Simulation summary

* orthorhombic Sb1 Sc5 Se4 (Immm), wavelength: 555, thickness: 200: PBEsol, from the optical spectrum Drude plasma energy ħω_p 4.70 eV
* orthorhombic Ru1 Si2 (Cmce): r²SCAN, Reuss's bound at 300 K r2SCAN Reuss-averaged bulk modulus at 300 K 193.7 GPa
* MAX-phase V2GaC: r²SCAN, from the optical spectrum Drude plasma energy ħω_p 3.98 eV
* trigonal Ir1 Sc3 Zn2 (P-3m1), (01-11) slab: DFT (r2SCAN) surface energy σ 1.55 J m-2
* 4H-zinc sulphide: r²SCANh high-frequency dielectric constant ε∞ 5.17, minimum optical phonon frequency at q = 0 57 1/cm, wavenumber of the highest vibrational mode at the Brillouin zone center with TO–LO splitting 348 1/cm; vs expt.: ZnS (zincblende, F-43m): electronic permittivity = 5
* rhombohedral C1 N1 Ti2 (R-3m): DFT (r2SCAN) formation energy from the elements -1.50 eV atom⁻¹
* tetragonal B2 C2 La1 (P4/mbm): DFT (r2SCAN) r2SCAN resistivity of a square wire of width 8 nm at 300 K, including any spin-orbit correction 29.2 micro-ohm cm, Drude momentum relaxation time of electrons at 300 K in r2SCAN, with any spin-orbit coupling correction included 15.4 fs, phonon-limited resistivity at 77 K from the Ziman formula (r2SCAN, including any spin-orbit correction) 1.21 micro-ohm cm, plasma frequency (r2SCAN, with any SOC correction) 4.70 eV, phonon-limited TCR at 300 K (r2SCAN, including any SOC correction) 0.481 % per K, resistivity anisotropy ρ_max/ρ_min (r2SCAN, with any spin-orbit correction) 2.14
* monoclinic cesium tetrachloroaurate(III) (C2/c): BSE on r²SCAN linear dichroism in Cl K-edge XAS 0.56 Mb, energy of the first Cl K-edge peak below the conduction band minimum (BSE) 2.9 eV
* trigonal Co6 Ga5 In1 (P-3m1): DFT (r2SCAN) compression modulus 170 GPa
* orthorhombic C4 Pt1 Th6 (Cmcm): r²SCAN+rVV10 ρ 11.65 g cm⁻³, energy above the convex hull of competing phases -10 meV/atom, cohesive energy of the solid 7.40 eV atom⁻¹, DOS(EF) 0.73 per eV per atom
* Mn3WO6 (R-3): hybrid DFT (HSE06) theoretical Eg (direct) 2.75 eV
* LaGaTeO6 (P312): hybrid DFT (HSE06) theoretical band gap 5.16 eV
* orthorhombic silver thioarsenate (Pmn21): an optimally tuned hybrid with spin-orbit coupling theoretical band gap 1.86 eV
* rhombohedral N3 Y2 Zr2 (R-3m): DFT (r2SCAN) atomic volume 15.3 Å³ per atom
* cubic Al1 In3 P4 (P-43m): full matrix elements in PBEsol, on HSE06's bands hole mobility μh (full matrix elements) 110 cm²/(V s)
* Ho2Pt2O7 pyrochlore: TASK (remark: 4f levels left out) theoretical direct–fundamental bandgap difference (TASK) 0.41 eV